1. glaserite-type Na₃Fe(PO₄)₂: r2SCAN+U single-crystal elastic constant C11 175 GPa, single-crystal elastic constant C12 68.2 GPa, single-crystal elastic constant C13 39.8 GPa, single-crystal elastic constant C22 175 GPa, single-crystal elastic constant C23 50.2 GPa, single-crystal elastic constant C33 124 GPa